Calculated properties

We ran LDA on a free-standing 2D crystal of ordered ScSbS0.5Te2.5 and found that its theoretical E_gap is 0.74 eV.
We ran r2SCAN on Y3Sc3In2N8 (P2/m) and found that its isotropic shear modulus μ (Hill approximation) is 117.0 GPa, its Hill Young's modulus EH is 290.0 GPa, its Voigt-Reuss-Hill Poisson ratio ν_VRH is 0.240, its longitudinal sound velocity vl (polycrystalline) is 7.582 km/s, its shear sound speed (polycrystalline) is 4.436 km/s and its elastic Debye temperature θD is 623.2 K.
When a neutral Ta-site vacancy (VTa) in Ba3SrTa2O9 (P63/m) (30-atom cell) is calculated with MS1 (remark: doubtful: the cell, or its vacuum, may be too small for this result), the total spin moment per cell is 1.001 Bohr magnetons and the largest local magnetic moment (spin contribution) is 0.290 Bohr magnetons.
When ordered Ta0.5Nb0.5 (R-3m) is calculated with MACE-MPA-0 (machine-learned potential), the shear sound speed (polycrystalline) is 2.243 km/s and the elastic Debye temperature θD is 283.4 K. In experiments on Ta0.5Nb0.5 (alloy, Im-3m), the Debye temperature is 261 K.